| Crystal | Space group | Functional | Remark | E_form [eV atom⁻¹] |
|---|---|---|---|---|
| CaPtAs | P-6m2 | hybrid DFT (HSE06) | doubtful: it includes the strain energy of another functional's geometry | -1.13 |
| Sc3H2FBr3I3 | Cm | LAK | doubtful: it includes the strain energy of another functional's geometry | -1.74 |
| Mg3YZn4 | P4/mmm | MS2 | doubtful: it includes the strain energy of another functional's geometry | -0.17 |
| ordered Ba0.75Ca0.25O | Cmmm | DFT (LDA) | doubtful: it includes the strain energy of another functional's geometry | -2.92 |
| chalcopyrite CuAlSe2 | I-42d | r2SCAN+D3(BJ)-ATM | - | -0.74 |
| Pt5In | P-62m | optB86b-vdW | - | -0.18 |
| La2Rh4NiPtB2 | I4/mmm | DFT (PBEsol) | - | -0.67 |
| SiGeC2 | Ama2 | rev-vdW-DF2 | - | 0.85 |
| ordered In0.25Al0.75P0.25Sb0.75 | R3m | OFR2 | - | -0.25 |
| Cd6TeSe5 | Cm | PET-OMat-S (machine-learned potential) | - | -0.59 |
| MgSiF6 | Fm-3m | DFT (LDA) | - | -3.60 |
| ZnIn3PTeSe3 | P1 | hybrid DFT (HSE06) | - | -0.59 |
| TiTaZrAl5 | P4/mmm | hybrid DFT (HSE06) | - | -0.41 |
| Cd3Au3Ag2 | C2/m | MACE-MPA-0 (machine-learned potential) | - | -0.13 |
| Ti2WAl5 | Pmmm | MS-PBEl | - | -0.30 |
| ZnTa2Se6 | P42/mnm | SevenNet-0 (machine-learned potential) | - | -0.53 |
| Ba3Cu2Cd2As4 | P-3m1 | MACE-MPA-0 (machine-learned potential) | - | -0.70 |
| YAlN2 | P3m1 | PET-OMAD-S (machine-learned potential) | - | -1.32 |
| TaNiSi4 | R-3m | DFT (r2SCAN) | - | -0.20 |
| BaIr2Pd | R3m | r2SCAN+rVV10 | - | -0.17 |
| MoAu3 | R-3m | MACE-MPA-0 (machine-learned potential) | - | 0.19 |
| PbSi4C5 | P3m1 | hybrid DFT (HSE06) | doubtful: it includes the strain energy of another functional's geometry | 0.24 |
| ordered In0.5Ga0.5As0.25P0.75 | C2 | DFT (LDA) | - | -0.29 |
| NbWSi2C4 | P3m1 | DFT (PBEsol) | - | 0.13 |
| CdPb3S2Se2 | Pmm2 | SCAN | doubtful: it includes the strain energy of another functional's geometry | -0.59 |
| Ni5GaAs | P4/mmm | LAK | - | -0.22 |
| Au4CuAl | Cmmm | SCAN | doubtful: it includes the strain energy of another functional's geometry | -0.30 |
| InGa2SbAs2 | Imm2 | DFT (PBEsol) | - | -0.17 |
| BaCuZn2 | R-3m | hybrid DFT (HSE06) | - | -0.15 |
| SrCa2Zn2P4 | C2/m | MACE-MPA-0 (machine-learned potential) | - | -0.85 |
| Rb3O4F | I4/mmm | DFT (r2SCAN) | - | -1.30 |
| ordered KLiS0.5Se0.5 | P4mm | DFT (r2SCAN) | - | -1.43 |